DFT results

When substitutional N on the Te site at the Te-core 30° Shockley partial in cadmium telluride (CdTe) (F-43m) (Burgers vector 1/6⟨112⟩, line direction ⟨110⟩, glide plane (111), lowest-energy core found, one defect per 18.5 Å of line) is calculated with DFT (r2SCAN), the distance from N to its nearest atom (in the bulk, charge -1) is 2.19 Å and the Löwdin charge of N (in the bulk, charge -1) is -1.52 e.